DFT results

optB88-vdW run on (110) In4 Mn1 Rh5 surface (P4/mmm, no. 123), t_film = 8.9 Å (remark: doubtful: it includes the strain energy of another functional's geometry) finished: specific surface energy = 1.31 J/m²
r²SCAN run on SrIrRh2Ga4 (R-3m), (10-10) surface, 6.1 Å film finished: specific surface energy = 1.46 J/m²
HISS run on avogadrite (KBF4) (Pnma, no. 62), (100) slab, t_film = 4.3 Å (remark: doubtful: it includes the strain energy of another functional's geometry) finished: specific surface energy = 0.14 J/m²
r²SCAN run on (010) Ag2 Ca3 Ge4 surface (C2/m, no. 12), t_film = 6.5 Å finished: specific surface energy = 0.89 J/m²
PET-MAD-S 1.6 (machine-learned potential) run on LaYAl2 (P4/mmm), (110) surface, 15.5 Å film finished: specific surface energy = 1.04 J/m²
SevenNet-l3i5 (machine-learned potential) run on CrMn2Si (Fm-3m), (110) surface, 9.8 Å film finished: specific surface energy = 2.25 J/m²
LDA run on Au2Ag (I4/mmm), (001) surface, 18.4 Å film (remark: doubtful: it includes the strain energy of another functional's geometry) finished: specific surface energy = 1.28 J/m²
r²SCAN run on (110) Ag1 Ni1 Pt2 surface (P4/mmm, no. 123), t_film = 3.9 Å (remark: doubtful: it includes the strain energy of another functional's geometry) finished: specific surface energy = 1.92 J/m²
N12 run on V3WCr (C2/m), (001) surface, 17.5 Å film (remark: doubtful: it includes the strain energy of another functional's geometry) finished: specific surface energy = 3.16 J/m²
GGA-PBEsol run on (001) C1 N3 Ti6 surface (P2_1/m, no. 11), t_film = 8.3 Å finished: specific surface energy = 2.74 J/m²
r²SCAN run on BaAuO2 (C2/m), (110) surface, 20.6 Å film finished: specific surface energy = 1.16 J/m²
HSE06 run on (001) As1 Hf1 surface (Cmcm, no. 63), t_film = 4.4 Å (remark: doubtful: it includes the strain energy of another functional's geometry) finished: specific surface energy = 1.31 J/m²